First-principles data

Q: What does r2SCAN+U give for Cs1 Fe1 O6 Si2 in P1?
A: The theoretical density is 3.43 g/cm^3.

Q: What does r2SCAN+rVV10 give for S4 Sn1 Sr2 in Ama2?
A: The theoretical density is 3.75 g/cm^3, the energy above the convex hull of competing phases is 20 meV/atom and the crystal binding energy relative to isolated atoms is 4.46 eV/atom.
In experiments on S4 Sn1 Sr2 (orthorhombic), the density is 3.66 g/cm³ (calculated from larger X-ray cell).

Task: estimate the rev-vdW-DF2 result for BaPb2O3 in Cm.
Answer: theoretical density 8.47 g/cm^3 and energy above the convex hull of competing phases 87 meV/atom

Task: estimate the r2SCAN+rVV10 result for Ca1 Mg2 Sb2 in P-3m1.
Answer: theoretical density 3.92 g/cm^3, energy above the convex hull of competing phases -102 meV/atom and crystal binding energy relative to isolated atoms 3.17 eV/atom
When Ca1 Mg2 Sb2 (P-3m1) is measured, the density is 3.95 g/cm³ (Al2CaSi2 type, direct density measurement).

Task: estimate the optB86b-vdW result for Ac1 Al1 Br8 Sn1 in I-4.
Answer: theoretical density 4.64 g/cm^3 and energy above the convex hull of competing phases 96 meV/atom

Q: What does r2SCAN give for PtCuAl in P63/mmc?
A: The theoretical density is 11.44 g/cm^3, the crystal binding energy relative to isolated atoms is 5.05 eV/atom and the electronic density of states at the Fermi level N(E_F) is 0.305 per eV per atom.

Task: estimate the PBE result for Cu1 Ni1 Ti2 in Pmma.
Answer: theoretical density 6.49 g/cm^3, energy above the convex hull of competing phases 48 meV/atom, crystal binding energy relative to isolated atoms 4.94 eV/atom and electronic density of states at the Fermi level N(E_F) 1.14 per eV per atom

Task: estimate the r2SCAN+U result for Br6 Re1 V1 in P-31m.
Answer: theoretical density 4.82 g/cm^3 and energy above the convex hull of competing phases 14 meV/atom

Task: estimate the PBE result for Si3 Ta4 V1 in I4/mcm (treated as non-magnetic).
Answer: theoretical density 11.56 g/cm^3, crystal binding energy relative to isolated atoms 7.09 eV/atom and electronic density of states at the Fermi level N(E_F) 0.43 per eV per atom

Q: What does r2SCAN+U give for ScUO3 in Pnma?
A: The theoretical density is 8.37 g/cm^3.

Task: estimate the r2SCAN+rVV10 result for defect chalcopyrite HgGa2Se4 in I-4.
Answer: theoretical density 6.10 g/cm^3, energy above the convex hull of competing phases -28 meV/atom and crystal binding energy relative to isolated atoms 3.11 eV/atom
In the lab, it shows a density of 6.185 g/cm³ (tetragonal, X-ray density).

Task: estimate the r2SCAN+rVV10 result for Br1 H2 Y1 in P2_1/m.
Answer: theoretical density 4.54 g/cm^3, energy above the convex hull of competing phases 85 meV/atom and crystal binding energy relative to isolated atoms 3.80 eV/atom